Ti3SnO8 in Immm, no. 71 by G0W0@r2SCAN, before the exciton → calculated QP gap Eg (G₀W₀, no e–h interaction) 3.46 eV
MgZrO3 in R3c, no. 161 by G0W0@r2SCAN, before the exciton → calculated QP gap Eg (G₀W₀, no e–h interaction) 7.22 eV
Hf3SiO8 in I-42m, no. 121 by G0W0@r2SCAN, before the exciton → calculated QP gap Eg (G₀W₀, no e–h interaction) 6.91 eV
Si2ON2 in Cmc21, no. 36 by G0W0@r2SCAN, before the exciton → calculated QP gap Eg (G₀W₀, no e–h interaction) 7.63 eV
K2ZnGe2O6 in C2221, no. 20 by G0W0@r2SCAN, before the exciton → calculated QP gap Eg (G₀W₀, no e–h interaction) 5.95 eV
thortveitite-type In2Ge2O7 in C2/m, no. 12 by G0W0@r2SCAN, before the exciton → calculated QP gap Eg (G₀W₀, no e–h interaction) 4.53 eV
Zn2SiO4 phase III by G0W0@r2SCAN, before the exciton → calculated QP gap Eg (G₀W₀, no e–h interaction) 5.81 eV
K3Ta(O2)4 in I-42m by G0W0@r2SCAN, before the exciton → calculated QP gap Eg (G₀W₀, no e–h interaction) 6.95 eV
tetragonal LiInO2 by G0W0@r2SCAN, before the exciton → calculated QP gap Eg (G₀W₀, no e–h interaction) 3.92 eV
ordered In0.2Al0.8Sb in Imm2, no. 44 by G0W0@r2SCAN, before the exciton → calculated QP gap Eg (G₀W₀, no e–h interaction) 1.83 eV
ReO2F3 in Cmce, no. 64 by G0W0@r2SCAN, before the exciton → calculated QP gap Eg (G₀W₀, no e–h interaction) 7.16 eV
GeAsSe in Pnna, no. 52 by G0W0@r2SCAN, before the exciton → calculated QP gap Eg (G₀W₀, no e–h interaction) 2.54 eV
YAlGeO5 in Pbam by G0W0@r2SCAN, before the exciton → calculated QP gap Eg (G₀W₀, no e–h interaction) 6.89 eV
Sc2In4O9 in P-3c1, no. 165 by G0W0@r2SCAN, before the exciton → calculated QP gap Eg (G₀W₀, no e–h interaction) 4.36 eV
MgO by G0W0@r2SCAN, before the exciton → calculated QP gap Eg (G₀W₀, no e–h interaction) 8.20 eV
MgZrN2 in I41/amd, no. 141 by G0W0@r2SCAN, before the exciton → calculated QP gap Eg (G₀W₀, no e–h interaction) 1.65 eV